First-principles data

r²SCAN predicts that a (110)-oriented Pb3SeSn3Te5 surface (space group P2/m, #10) (7.7 Å thick film) has an average nearest-neighbor distance ⟨d_NN⟩ of 2.921 angstrom, an extent of the slab's atomic coordinates along the surface normal of 7.164 angstrom and a separation of the closest pair of atoms of 2.702 angstrom.
GGA-PBEsol predicts that Ta_{Al}^× in AlCu2Ta (space group P4mm, #99) (32-site supercell) has a density of states within about 0.4 eV of the Fermi energy of 0.411 states/eV per atom.
HSE predicts that Si_{Ga} in F6GaTl (space group R-3, #148) (1 in every 4 substituted) (remark: doubtful) has a computed largest eigenvalue gap in the neighborhood of the Fermi level of 4.405 eV, a cell spin magnetic moment of 0.000 Bohr magnetons and a largest single-site spin moment (m_max) of 0.000 Bohr magnetons.
GGA-PBEsol predicts that FePSe (space group P21/c, #14) has an atomic volume of 14.1 Å³ per atom.
rVV10 gives a two-dimensional structure of ClSbSe (remark: doubtful) a VBM depth below vacuum of 5.92 eV.
PET-OMAD-S+D3(BJ) (machine-learned potential) predicts that Hf2Zr2S7Se (space group Cm) has a bulk elastic modulus of 49 GPa.
rVV10 predicts that Zr4Sn8S11ClSe12 (space group P3m1) has a computed highest occupied to lowest unoccupied eigenvalue gap of 0.000 eV.
GGA-PBEsol predicts that Hg4ScY (space group P-1, #2) (remark: doubtful: the cells may differ in a second way, such as a distortion that only some of them made, so their differences needn't come from the stated change) has a lattice parameter a of 3.450 angstrom, a length of lattice vector b of 6.073 angstrom and a lattice parameter c of 6.929 angstrom.
HSE gives Cu2SSe3SiZn (space group Cm, #8) a computed energy gap of 1.78 eV.
GGA-PBEsol predicts that Vac_{O}^× (site 2 of 3) in InLa3O3 (space group C2/m, #12) (28-site supercell) (remark: doubtful: it relaxed to a cell whose proportions differ from the given one's by over 8%) has a density of states within about 0.4 eV of the Fermi energy of 0.339 states/eV per atom.
rev-vdW-DF2 gives PtSSnTe3 (space group P1, #1) an atomic volume of 27.0 Å³ per atom.
r²SCAN predicts that Au_{i}^× in Au4Ga3La (space group P4/mmm, #123) (32-atom supercell, elemental reference states) has an energy of formation of 0.21 eV.
r2SCAN+rVV10 gives Vac_{Pt}^× (next to 1 Fe, 7 Ni and 4 Pt) in FeNi5Pt6 (space group Cmmm, #65) (36-site supercell) a density of states within about 0.4 eV of the Fermi energy of 0.819 states/eV per atom, a spin polarization ratio near the Fermi energy of -53.58 %, a cell spin magnetic moment of 30.14 Bohr magnetons and a largest single-site spin moment (m_max) of 3.465 Bohr magnetons.
DFT-LDA gives the (11-20) surface of V2GaC (space group P63/mmc) (4.4 Å film) a density of states within about 0.2 eV of the Fermi energy of 0.488 states/eV per atom.
PET-OMAD-S (machine-learned potential) predicts that Vac_{Sn}^× in Ga3NiSn2Y3 (space group P31m, #157) (27-atom supercell, elemental reference states) has an energy of formation of 1.59 eV.
GGA-PBEsol gives a (11-20)-oriented ordered Hf0.5Zr0.5Cu3 surface (space group R-3, #148) (3.7 Å thick film) a workfunction of 4.77 eV.
sX-LDA gives Vac_{Ga}^× (next to 1 In and 3 Te) in a sheet of Ga3In3STe5 (60-site supercell) (remark: doubtful) a VBM depth below vacuum of 5.62 eV.
HSE gives Ga_{P}^× in FrGaP (space group Immm, #71) (30-atom supercell, elemental reference states) (remark: doubtful: it includes the strain energy of another functional's geometry) an energy of formation of 1.77 eV.
r²SCAN predicts that Cr_{V} in CSV2 (space group P63/mmc, #194) (1 in every 16 substituted) (remark: doubtful: it includes the strain energy of another functional's geometry) has a ΔE_sub of 1.20 eV.
r²SCAN predicts that C_{O} (next to 1 Ge) in Bi2Ge3O9 (space group P63/m, #176) (1 in every 18 substituted) has a cell spin magnetic moment of 2 Bohr magnetons and a largest single-site spin moment (m_max) of 1.075 Bohr magnetons.
PET-OMat-S (machine-learned potential) gives In substituting for Pt in B20 PtAl (space group P213) (1 in 16) a ΔE_sub of 2.77 eV.
GGA-PBEsol gives Li2CuAs (space group Cmcm) a bulk elastic modulus of 44 GPa.
HSE predicts that ordered Mg0.5Hg0.5O (space group C2/c, #15) has a computed energy gap of 3.44 eV.
r²SCAN predicts that the (010) surface of Ga3BNAs3 (space group Cm) (3.7 Å film) has an electron affinity (EA) of 3.46 eV.